Simulation summary

Si3C (space group P-4m2) by DFT-r2SCAN -> mean atomic volume 14.7 Å^3/atom
Sr4Cd3Tl (space group I4/mmm) by G0W0 from r2SCAN -> inelastic lifetime τ of 2 eV electrons in the G0W0 approximation 5.9 fs, single-shot GW inelastic MFP of excited electrons at 2 eV 3.0 nm, single-shot GW inelastic MFP of excited electrons at 5 eV 0.7 nm, quasihole lifetime at 2 eV from one-shot GW 1.8 fs, hole λ_inel (2 eV, G₀W₀) 1.2 nm
calcium zinc telluride (Ca₃ZnTe₄) (space group No. 215) by a photodiode's simulation (drift-diffusion, with HSE06's gap and AMSET on r2SCAN's bands) -> QE at 355 nm 100 %
ordered ZnTe₀.₅S₀.₅ (space group No. 160) by HSE06+D3 -> formation enthalpy -0.67 eV/atom